Computed values

Q: What does r²SCAN give for LaV₂Al₂₀ (space group Fd3̄m)?
A: The unscreened free-electron (Drude) plasma energy is 2.85 eV, the lowest-energy plasmon is 15.93 eV, the Q_LSP (−ε′/ε″) at 633 nm is 0.55, the solar absorptance at zero transmittance is 28 %, the visible light transmission (VLT) through a 10 nm film is 16 % and the avg. Im ε_inter for λ from 800 to 2500 nm is 93.

Task: estimate the r²SCAN result for Hf3Zr2In (space group Cmmm).
Answer: unscreened free-electron (Drude) plasma energy 3.16 eV, lowest bare plasma energy over all polarisations 2.89 eV, lowest-energy plasmon 16.61 eV, Q_LSP (−ε′/ε″) at 633 nm 0.21, solar absorptance at zero transmittance 40 % and visible light transmission (VLT) through a 10 nm film 25 %

Q: What does r²SCAN give for Pd3AgS (space group Pma2)?
A: The unscreened free-electron (Drude) plasma energy is 3.26 eV, the lowest bare plasma energy over all polarisations is 2.86 eV, the solar absorptance at zero transmittance is 50 %, the visible light transmission (VLT) through a 10 nm film is 37 %, the bandwidth of hyperbolic dispersion is 0.00 eV and the avg. Im ε_inter for λ from 800 to 2500 nm is 23.

Task: estimate the r²SCAN result for Hf5TiIn4 (space group P4/mmm).
Answer: unscreened free-electron (Drude) plasma energy 4.02 eV, lowest bare plasma energy over all polarisations 1.85 eV, lowest-energy plasmon 14.34 eV, solar absorptance at zero transmittance 45 %, visible light transmission (VLT) through a 10 nm film 25 % and bandwidth of hyperbolic dispersion 0.00 eV

Q: What does r²SCAN give for Ca₃Au (space group Pnma)?
A: The unscreened free-electron (Drude) plasma energy is 2.90 eV, the lowest bare plasma energy over all polarisations is 2.73 eV, the lowest-energy plasmon is 3.96 eV, the photon-energy span of the clear window above the plasmon is 0.00 eV, the Q_LSP (−ε′/ε″) at 633 nm is 1.2 and the solar absorptance at zero transmittance is 29 %.

Q: What does r²SCAN give for Ti4GeSiC2 (space group P-6m2)?
A: The unscreened free-electron (Drude) plasma energy is 4.43 eV, the lowest bare plasma energy over all polarisations is 3.43 eV, the lowest-energy plasmon is 17.40 eV, the solar absorptance at zero transmittance is 47 %, the visible light transmission (VLT) through a 10 nm film is 25 % and the bandwidth of hyperbolic dispersion is 0.00 eV.

Task: estimate the r²SCAN result for AgAl₂ (space group P3m1).
Answer: unscreened free-electron (Drude) plasma energy 6.40 eV, lowest bare plasma energy over all polarisations 5.72 eV, lowest-energy plasmon 14.51 eV, Q_LSP (−ε′/ε″) at 633 nm 1.2, solar absorptance at zero transmittance 18 % and visible light transmission (VLT) through a 10 nm film 14 %

Task: estimate the r²SCAN result for Sr₂AgAu₄Ga₃ (space group P4̄m2).
Answer: unscreened free-electron (Drude) plasma energy 5.25 eV, lowest bare plasma energy over all polarisations 4.57 eV, lowest-energy plasmon 9.42 eV, Q_LSP (−ε′/ε″) at 633 nm 1.0, solar absorptance at zero transmittance 29 % and visible light transmission (VLT) through a 10 nm film 32 %